Q: What does r2SCAN with HSE06 band edges give for a Zr_i center in ZrSi2O6 (space group C2/c)?
A: The transition level above valence band (+4/+3) is 2.77 eV, the transition level below conduction band (+4/+3) is 4.01 eV, the transition level above valence band (+3/+2) is 3.87 eV, the transition level below conduction band (+3/+2) is 2.92 eV, the transition level above valence band (+2/+1) is 4.74 eV and the transition level below conduction band (+2/+1) is 2.04 eV.

Task: estimate the r2SCAN+rVV10 with HSE06 band edges result for an O_P center in CuIn3P2Te2 (space group P-4m2) (remark: further charges may be stable).
Answer: transition level above valence band (0/-1) 0.23 eV and transition level below conduction band (0/-1) 0.57 eV